Simulation summary

optB88-vdW//r2SCAN+rVV10 gives the reaction Si-H* + HfCp(NMe2)3 → Si-Hf(C5H5)(NMe2)2* + HNMe2 (HfCp(NMe2)3 = (cyclopentadienyl)tris(dimethylamido)hafnium) on Si-H/NH-terminated β-Si3N4(0001) (6.0 and 6.0 nm⁻², respectively) (1.50 nm² cell) (remark: not checked against measurements; the gaseous product is hardly bound there) an energy of the adsorbed products relative to the separated reactants of 0.72 eV.
transition-state theory on rev-vdW-DF2//r2SCAN+rVV10 predicts that the reaction Hf(MeCp)2Me2 → C14H19Hf* + H* (by C-H scission; Hf(MeCp)2Me2 = dimethylbis(methylcyclopentadienyl)hafnium) at a full inhibitor layer of butanethiol (bound by BuSH → C4H9S* + ½ H2; 5.7 per nm²), less one molecule per cell, on bare Ru(0001) slab (1.57 nm² cell, gas at 10 Pa) (remark: not checked against measurements; with estimated vibrations) has an activation energy for reaction out of the adsorbed state from the Arrhenius equation at 250 °C of 1.85 eV, a log10 k_fwd (k_fwd in s⁻¹, adsorbed reactant) at 250 °C of -6.5, a decadic logarithm of the reverse reaction rate constant, k in s⁻¹, at 250 °C of 5.9 and a log10 of the reaction probability per impingement at T = 250 °C of -19.9.
transition-state theory on ωB97M-V//r2SCAN+rVV10 predicts that the reaction [C5HF6O2]* + HfCl4 → Cl* + [C5HF6O2]HfCl3* at a full inhibitor layer of hexafluoroacetylacetone (enol) (bound by Hhfac + OH* → C5HO2F6* + H2O; 2.5 per nm²), less one molecule per cell, on amorphous HfO2 surface with an OH density of 6.7 nm⁻² (1.19 nm² cell, gas at 10 Pa) (remark: not checked against measurements; a lower path may exist; from a constrained structure, not a true saddle; one patch of a glass that a learned potential made; the reference layer relaxed to a lower form; the top may be a constrained point on the way into the layer; the top of the way in, as none of the reaction's own was located; with estimated vibrations) has a log10 k_fwd (k_fwd in s⁻¹, adsorbed reactant) at 250 °C of 2.7.
transition-state theory on optB88-vdW//r2SCAN+rVV10 gives Mo(CO)6 adsorbed on a full inhibitor layer of butanoic acid (bound by nPrCOOH → C4H7O2* + ½ H2; 5.6 per nm²), less one molecule per cell, on clean (100) surface of TiN (1.78 nm² cell) (remark: not checked against measurements; with estimated vibrations) a log10 k_des (k_des in s⁻¹) for desorption of the intact molecule at 150 °C of 11.2, a log10 k_des (k_des in s⁻¹) for desorption of the intact molecule at 250 °C of 12.2 and a log10 k_des (k_des in s⁻¹) for desorption of the intact molecule at 350 °C of 12.9.
rev-vdW-DF2//r2SCAN+rVV10 predicts that the reaction Ru(chd)(cymene·H)* + H2 → RuH(chd)* + cymene·H2 (with further changes of bonds) on amorphous WO3 with 4.1 OH per nm² (a model of tungsten's native oxide), carrying the product of O-H* + Ru(cymene)(chd) → O-Ru(chd)(cymene·H)* (1.46 nm² cell) (remark: not checked against measurements; one patch of a glass that a learned potential made; other bonds change too) has an energy of the adsorbed products relative to the separated reactants of -0.26 eV, an overall reaction energy, separated reactants to separated products of 1.22 eV and a product desorption energy of 1.48 eV.
HSE06-D3(BJ)//r2SCAN+rVV10 predicts that bis(ethylcyclopentadienyl)ruthenium adsorbed on a full inhibitor layer of aniline (bound by aniline → C6H6N* + H*; 2.7 per nm²) on bare amorphous Al2O3 substrate (1.11 nm² cell) (remark: not checked against measurements; one patch of a glass that a learned potential made) has a molecular adsorption energy (negative if bound) of -1.45 eV.
transition-state theory on ωB97M-V//r2SCAN+rVV10 predicts that Mo(CO)6 adsorbed on α-cristobalite SiO2(101) with 4.9 NH2 per nm² (1.63 nm² cell, gas at 10 Pa) (remark: not checked against measurements; the slab has a lower form; the surface is metastable, as it has a lower form) has a lg θeq for molecular adsorption at 250 °C, with no reactions considered of -8.4.
transition-state theory on optB88-vdW//r2SCAN+rVV10 predicts that MoO2Cl2 adsorbed on a full inhibitor layer of aniline (bound by aniline → C6H6N* + ½ H2; 3.7 per nm²) on bare Cu(110) slab (1.08 nm² cell, gas at 10 Pa) (remark: not checked against measurements; it binds more strongly between the inhibitors; rates may be too high at low temperature; with estimated vibrations) has a lg θeq for molecular adsorption at 400 °C, with no reactions considered of -7.5.